Calculated properties

Crystal & Space group & Method & Compression modulus [GPa] \\
\hline
hexagonal GeIr & P6$_{3}$/mmc & DFT (PBEsol) & 209 \\